L12 LuAl3 (Pm-3m), DFT-r2SCAN optimised crystal structure / HSE06 / resistivity–mean free path product, constant-λ approximation 13.2 ×10⁻¹⁶ Ω m²
PtTe (R-3m), r2SCAN structure / r2SCAN + spin-orbit coupling (remark: without dispersion, so weakly bound layers or chains may lie too far apart) / product of bulk resistivity and electron mean free path for current along a, with constant mean free path 10.7 ×10⁻¹⁶ Ω m² / resistivity–mean free path product for transport along c, constant-λ approximation 21.9 ×10⁻¹⁶ Ω m² / ρλ (constant λ, from direction-averaged σ) 12.9 ×10⁻¹⁶ Ω m²
1T-NiTe2 (P-3m1), DFT-r2SCAN optimised crystal structure / r2SCAN + spin-orbit coupling (remark: without dispersion, so weakly bound layers or chains may lie too far apart) / product of bulk resistivity and electron mean free path for current along a, with constant mean free path 15.4 ×10⁻¹⁶ Ω m² / resistivity–mean free path product for transport along c, constant-λ approximation 15.6 ×10⁻¹⁶ Ω m² / ρλ (constant λ, from direction-averaged σ) 15.5 ×10⁻¹⁶ Ω m²
Os2LuSi2 (I4/mmm) / TASK (remark: not checked against measurements) / product of bulk resistivity and electron mean free path for current along a, with constant mean free path 13.2 ×10⁻¹⁶ Ω m² / resistivity–mean free path product for transport along c, constant-λ approximation 9.96 ×10⁻¹⁶ Ω m² / ρλ averaged over directions at constant λ 11.9 ×10⁻¹⁶ Ω m²
Cs-I, DFT-r2SCAN optimised crystal structure / HSE06 / resistivity–mean free path product, constant-λ approximation 31.4 ×10⁻¹⁶ Ω m²
Rh3LaSi2 (Imma), structure optimized with r2SCAN, axes chosen so that b > a > c / LAK / product of bulk resistivity and electron mean free path for current along a, with constant mean free path 27.7 ×10⁻¹⁶ Ω m² / b-axis ρ₀λ figure of merit in the constant-mean-free-path approximation 46.3 ×10⁻¹⁶ Ω m² / resistivity–mean free path product for transport along c, constant-λ approximation 62.1 ×10⁻¹⁶ Ω m² / ρλ (constant λ, from direction-averaged σ) 40.7 ×10⁻¹⁶ Ω m²
Os2Sc (P6_3/mmc) / PBEsol (remark: not checked against measurements) / product of bulk resistivity and electron mean free path for current along a, with constant mean free path 16.4 ×10⁻¹⁶ Ω m² / resistivity–mean free path product for transport along c, constant-λ approximation 5.88 ×10⁻¹⁶ Ω m² / ρλ averaged over directions at constant λ 10.3 ×10⁻¹⁶ Ω m²
Pt2LuSi (Pnma), r2SCAN-relaxed structure, c < b < a / r2SCAN + spin-orbit coupling / product of bulk resistivity and electron mean free path for current along a, with constant mean free path 44.0 ×10⁻¹⁶ Ω m² / b-axis ρ₀λ figure of merit in the constant-mean-free-path approximation 20.6 ×10⁻¹⁶ Ω m² / resistivity–mean free path product for transport along c, constant-λ approximation 20.7 ×10⁻¹⁶ Ω m² / ρλ (constant λ, from direction-averaged σ) 25.1 ×10⁻¹⁶ Ω m²
Rh7B3 (P6_3mc), DFT-r2SCAN optimised crystal structure / PBEsol / product of bulk resistivity and electron mean free path for current along a, with constant mean free path 13.8 ×10⁻¹⁶ Ω m² / resistivity–mean free path product for transport along c, constant-λ approximation 15.0 ×10⁻¹⁶ Ω m² / ρλ (constant λ, from direction-averaged σ) 14.2 ×10⁻¹⁶ Ω m²
face-centered cubic Ir, DFT-r2SCAN optimised crystal structure / r2SCAN / resistivity–mean free path product, constant-λ approximation 3.73 ×10⁻¹⁶ Ω m²
D022 TiAl3, TiAl3 prototype, Pearson symbol tI8 / RPBE (remark: not checked against measurements) / product of bulk resistivity and electron mean free path for current along a, with constant mean free path 14.4 ×10⁻¹⁶ Ω m² / resistivity–mean free path product for transport along c, constant-λ approximation 15.4 ×10⁻¹⁶ Ω m² / ρλ averaged over directions at constant λ 14.7 ×10⁻¹⁶ Ω m²
L12 Ir3Ti / LAK (remark: not checked against measurements) / resistivity–mean free path product, constant-λ approximation 8.42 ×10⁻¹⁶ Ω m²